At the DFT (PBEsol) level, monoclinic Ti2Al2O7 (C2/c, No. 15) (+2.25% uniaxial strain along [001], other dimensions held) shows an E_strain of 3.620 meV per atom and an applied uniaxial stress (σ > 0 for tension) of 4.467 GPa. At the MACE-MPA-0 (machine-learned potential) level, tetragonal Al4Ga2P3Sb3 (P-4m2, No. 115) (-2.4% biaxial strain in the (001) plane) shows an E_strain of 8.258 meV per atom and a direction-averaged in-plane stress σip (positive for tension) of -2.216 GPa. At the MACE-MPA-0 (machine-learned potential) level, monoclinic InAg3P2O8 (C2/m, No. 12) (-1.5% biaxial strain in the (001) plane) shows an E_strain of 1.966 meV per atom and a direction-averaged in-plane stress σip (positive for tension) of -1.569 GPa. According to r²SCAN+rVV10, monoclinic Ge4SSe3 (Pm, No. 6) (+2% uniaxial strain along [010]) has an E_strain of 1.658 meV per atom and an applied uniaxial stress (σ > 0 for tension) of 1.139 GPa. At the rVV10 level, triclinic C6H8N10O10 (P-1, No. 2) (+1.6% biaxial strain in the (010) plane, other dimensions held) shows an E_strain of 0.986 meV per atom and a direction-averaged in-plane stress σip (positive for tension) of 0.985 GPa. At the PET-OMAD-S (machine-learned potential) level, orthorhombic In4Cu4Se7S (Imm2, No. 44) (-2.4% uniaxial strain along [010]) shows an E_strain of 2.732 meV per atom and an applied uniaxial stress (σ > 0 for tension) of -1.519 GPa. At the r2SCAN meta-GGA level, SrAg2SeTe (P3m1) (-1.5% biaxial strain in the (10-10) plane) shows an E_strain of 2.898 meV per atom and a direction-averaged in-plane stress σip (positive for tension) of -1.137 GPa. According to PET-MAD-S 1.6 (machine-learned potential), tetragonal BST50 (BaSrTi2O6) (P4mm, No. 99) (+1.6% biaxial strain in the (001) plane, other dimensions held) has an E_strain of 7.623 meV per atom and a direction-averaged in-plane stress σip (positive for tension) of 5.889 GPa. At the DFT (PBEsol) level, cubic GaRh (P213, No. 198) (+1% biaxial strain in the (001) plane) shows an E_strain of 2.328 meV per atom and a direction-averaged in-plane stress σip (positive for tension) of 2.895 GPa. At the r2SCAN meta-GGA level, hexagonal vanadium digermanide (VGe2) (P6222, No. 180) (-1% biaxial strain in the (0001) plane) shows an E_strain of 3.288 meV per atom and a direction-averaged in-plane stress σip (positive for tension) of -3.449 GPa. According to vdW-DF2, monoclinic Zn2Hg3Se5 (Cm, No. 8) (+3% uniaxial strain along [100], other dimensions held) has an E_strain of 5.118 meV per atom and an applied uniaxial stress (σ > 0 for tension) of 1.816 GPa. At the PET-OMat-S (machine-learned potential) level, chalcopyrite cadmium tin arsenide (I-42d, No. 122) (+3% biaxial strain in the (001) plane, other dimensions held) shows an E_strain of 15.16 meV per atom and a direction-averaged in-plane stress σip (positive for tension) of 2.607 GPa.